Calculated properties

HCl/fluorinated β-Ga2O3(010) (F_t 2.9 nm⁻², F_br 8.7 nm⁻²), coverage 0.73 × 10¹⁴ cm⁻², molecular state by ωB97M-V//r2SCAN+rVV10 (remark: not checked against measurements; partly dissociated, with a bond stretched by over 18%; the surface is metastable, as it has a lower form) -> E_ads (negative for stable adsorption) -0.87 eV
adsorbed XeF2 on Si(110):H with every surface Si site bearing one H, coverage 0.80 × 10¹⁴ cm⁻², molecular state by rev-vdW-DF2//r2SCAN+rVV10 (remark: not checked against measurements; at best metastable, as a reacted form is lower in r2SCAN+rVV10) -> E_ads (negative for stable adsorption) -0.20 eV
Mo(PF3)6* on Mo(110) by r2SCAN+rVV10//rev-vdW-DF2 (remark: the same calculation in rev-vdW-DF2 missed its lab check) -> adsorption energy (negative values indicate binding) -0.66 eV, formation energy relative to Mo(s), HF(g), PH3(g) and H2(g) -13.41 eV
SiCl3CH2CHCH2 on Co/Si-terminated CoSi2(110) by optB88-vdW//rev-vdW-DF2 (remark: the same calculation in rev-vdW-DF2 missed its lab check) -> adsorption energy (negative values indicate binding) -1.48 eV, E_form using CH4, SiH4, HCl and H2 gases as references -1.18 eV
ZrCl4 on β-Si3N4(0001) with surface coverages of 6.0 NH2/nm² and 6.0 NH/nm², coverage 0.67 × 10¹⁴ cm⁻², molecular state by RPBE-D3//r2SCAN+rVV10 (remark: not checked against measurements) -> E_ads (negative for stable adsorption) -1.23 eV
hydroxylated bixbyite In2O3(111) (3.4 bridging OH per nm²) with adsorbed AlCl3, coverage 0.56 × 10¹⁴ cm⁻², molecular state by RPBE-D3//r2SCAN+rVV10 (remark: not checked against measurements; counts from the monomer, though the vapour can be largely dimers; at best metastable, as a reacted form is lower in r2SCAN+rVV10) -> E_ads (negative for stable adsorption) -2.66 eV
HfI4 adsorbed on the clean W(110) surface, coverage 0.88 × 10¹⁴ cm⁻², molecular state by rev-vdW-DF2 (remark: the same calculation in r2SCAN+rVV10 missed its lab check; partly dissociated, with a bond stretched by over 18%) -> E_ads (negative for stable adsorption) -5.01 eV
ZrCl4 adsorbed on monolayer WSe2 (freestanding), coverage 0.66 × 10¹⁴ cm⁻², molecular state by ωB97M-V//r2SCAN+rVV10 (remark: not checked against measurements) -> E_ads (negative for stable adsorption) -0.57 eV
atomic Cl adsorbed on fluorinated bixbyite Y2O3(111), with 3.1 bridging F per nm², coverage 0.52 per nm² by rev-vdW-DF2//r2SCAN+rVV10 (remark: not checked against measurements; a self-trapped state could be lower; the gap nearly closes, so it's sensitive to the cell and method) -> E_ads (negative for stable adsorption) -2.28 eV, adsorption energy relative to ½ Cl2 -0.87 eV
freestanding monolayer h-BN with adsorbed BF3, coverage 0.74 × 10¹⁴ cm⁻², molecular state by HSE06-D3//r2SCAN+rVV10 (remark: not checked against measurements) -> E_ads (negative for stable adsorption) -0.19 eV
HBr adsorbed on an amorphous Si2N2O surface terminated with 1.7 NH2, 3.4 OH and 3.4 NH groups per nm², coverage 0.85 × 10¹⁴ cm⁻², molecular state by rev-vdW-DF2//r2SCAN+rVV10 (remark: not checked against measurements; one small patch, and a learned potential made the glass; the surface is metastable, as it has a lower form; at best metastable, as a reacted form is lower in r2SCAN+rVV10) -> E_ads (negative for stable adsorption) -0.46 eV
SiI2 adsorbed on Ni-terminated δ-Ni2Si(100) (axes b < a < c) by optB88-vdW//rev-vdW-DF2 (remark: the same calculation in rev-vdW-DF2 missed its lab check; a bond is so stretched that an adsorbate may be little more than its pieces) -> adsorption energy (negative values indicate binding) -3.49 eV, E_f [HI(g)/SiH4(g)/H2(g) reference] -3.62 eV
2,2,6,6-tetramethyl-3,5-heptanedione (enol) adsorbed on bare Cu2O(111), coverage 0.81 × 10¹⁴ cm⁻², molecular state by rev-vdW-DF2//r2SCAN+rVV10 (remark: at best metastable, as a reacted form is lower in r2SCAN+rVV10) -> E_ads (negative for stable adsorption) -1.20 eV
CoCp(CO)2 adsorbed on hydroxylated anatase TiO2(001), with 4.7 terminal OH per nm², coverage 0.78 × 10¹⁴ cm⁻², molecular state by HSE06-D3//r2SCAN+rVV10 (remark: not checked against measurements; the real surface's reconstruction is left out) -> E_ads (negative for stable adsorption) -0.89 eV
GaMe3 adsorbed on amorphous Al2O3 with 7.2 F per nm², coverage 0.90 × 10¹⁴ cm⁻², molecular state by rev-vdW-DF2//r2SCAN+rVV10 (remark: not checked against measurements; one small patch, and a learned potential made the glass; the surface is metastable, as it has a lower form; at best metastable, as a reacted form is lower in r2SCAN+rVV10; a bond of the surface opens) -> E_ads (negative for stable adsorption) -0.82 eV
H2 adsorbed on the hydroxylated (-111) surface of monoclinic HfO2 carrying 2.3 terminal OH, 2.3 bridging OH and 2.3 H2O per nm², coverage 0.76 × 10¹⁴ cm⁻², molecular state by HSE06-D3//r2SCAN+rVV10 (remark: not checked against measurements) -> E_ads (negative for stable adsorption) -0.15 eV
Al(hfac)Cl2 adsorbed on Al-terminated θ-CuAl2(001), hfac: hexafluoroacetylacetonate by optB88-vdW//rev-vdW-DF2 (remark: the same calculation in rev-vdW-DF2 missed its lab check) -> adsorption energy (negative values indicate binding) -2.87 eV, formation energy (against Al(s), HCl(g), H2O(g), CH4(g), HF(g) and H2(g)) 2.37 eV
Ru(acac)2(CO)2 adsorbed on Ru(0001) precovered with 12.6 Si per nm², 1.59 nm² cell, acac: acetylacetonate by optB88-vdW//rev-vdW-DF2 (remark: the same calculation in rev-vdW-DF2 missed its lab check on clean surfaces; the surface itself rearranges; an adsorbed state may be short-lived; the layer has a lower arrangement that the search missed; the search may have missed a lower arrangement of the layer) -> adsorption energy (negative values indicate binding) -0.99 eV
clean Cu(111) surface with adsorbed CH3CO2H, coverage 1.14 × 10¹⁴ cm⁻², molecular state by rev-vdW-DF2 (remark: the same calculation in r2SCAN+rVV10 missed its lab check) -> E_ads (negative for stable adsorption) -0.49 eV
CF3I adsorbate on the (101) surface of α-cristobalite SiO2 with a single silanol coverage of 4.9 per nm², coverage 0.61 × 10¹⁴ cm⁻², molecular state by r2SCAN+rVV10 (remark: this method missed its lab check) -> E_ads (negative for stable adsorption) -0.40 eV
trisilylamine adsorbed on Si0.5Ge0.5(100)-(2×1), with one H on each dimer atom, coverage 0.82 × 10¹⁴ cm⁻², molecular state by HSE06-D3//r2SCAN+rVV10 (remark: not checked against measurements; one random arrangement of the alloy) -> E_ads (negative for stable adsorption) -0.66 eV
H2S adsorbed on bare GaP(110), coverage 0.80 per nm², intact by HSE06-D3//r2SCAN+rVV10 (remark: the same calculation in r2SCAN+rVV10 missed its lab check) -> E_ads (negative for stable adsorption) -1.05 eV
SiH3F on Si-terminated TaSi2(10-12) by rev-vdW-DF2 (remark: this method missed its lab check; some starts fell apart, so it may be short-lived) -> adsorption energy (negative values indicate binding) -0.98 eV, E_f [HF(g)/SiH4(g)/H2(g) reference] -2.08 eV
RuO4 adsorbed at the bare (110) facet of InP, coverage 0.68 × 10¹⁴ cm⁻², molecular state by r2SCAN+rVV10 (remark: this method missed its lab check; partly dissociated, with a bond stretched by over 18%; at best metastable, as a reacted form is lower in r2SCAN+rVV10) -> E_ads (negative for stable adsorption) -2.71 eV
atomic chlorine on hydrogen-terminated germanium (100) (2×1) with one hydrogen per dimer atom, adsorbate density 0.78 nm^-2 by HSE06-D3//r2SCAN+rVV10 (remark: not checked against measurements; the program warned about an electronic state; a self-trapped state could be lower; the gap nearly closes, so it's sensitive to the cell and method) -> E_ads (negative for stable adsorption) -1.53 eV, adsorption energy relative to ½ Cl2 -0.21 eV
NH2 adsorbed on OH-terminated amorphous InGaZnO4 (6.9 OH nm⁻²), coverage 0.86 × 10¹⁴ cm⁻², molecular state by ωB97M-V//r2SCAN+rVV10 (remark: not checked against measurements; one small patch, and a learned potential made the glass; the surface is metastable, as it has a lower form; a bond of the surface opens) -> E_ads (negative for stable adsorption) -0.85 eV
adsorbed HfI4 on a bare α-MoO3 (010) surface, coverage 0.77 × 10¹⁴ cm⁻², molecular state by r2SCAN+rVV10 (remark: not checked against measurements; the gap nearly closes, so it's sensitive to the cell and method; at best metastable, as a reacted form is lower in r2SCAN+rVV10) -> E_ads (negative for stable adsorption) -0.62 eV
dicobalt hexacarbonyl tert-butylacetylene adsorbed on bare cubic TaN(100), distorted, coverage 0.65 × 10¹⁴ cm⁻², molecular state by r2SCAN+rVV10 (remark: this method missed its lab check; a lower magnetic state wasn't used; partly dissociated, with a bond stretched by over 18%; the thin slab distorts; the surface is metastable, as it has a lower form) -> E_ads (negative for stable adsorption) -5.34 eV
CH3CH(CH3)NCCHNC(CH3)CH3 on Co/Si-terminated CoSi(100) by r2SCAN+rVV10//rev-vdW-DF2 (remark: the same calculation in rev-vdW-DF2 missed its lab check; the slab's lower magnetic state isn't used) -> adsorption energy (negative values indicate binding) -4.07 eV, E_f [CH4(g)/NH3(g)/H2(g) reference] 7.02 eV
CH3 adsorbed on Sc/Si-terminated ScSi(010) (axes c < a < b) by RPBE//rev-vdW-DF2 (remark: the same calculation in rev-vdW-DF2 missed its lab check; the program warned about an electronic state) -> adsorption energy (negative values indicate binding) -1.90 eV, ΔE_form (ref. CH4(g) and H2(g)) 0.48 eV
TiCl4 adsorbed at a hydroxylated wurtzite ZnO(0001) surface bearing 5.6 OH in bridging sites per nm², coverage 0.92 × 10¹⁴ cm⁻², molecular state by HSE06-D3//r2SCAN+rVV10 (remark: not checked against measurements; the slab has an unscreened polarization field; a bond of the surface opens) -> E_ads (negative for stable adsorption) -4.14 eV
HBr adsorbed on bare C54-TiSi2(001), coverage 0.64 per nm², intact by RPBE (remark: not checked against measurements; the thin slab distorts; the surface is metastable, as it has a lower form; at best metastable, as a reacted form is lower in r2SCAN+rVV10) -> E_ads (negative for stable adsorption) -0.15 eV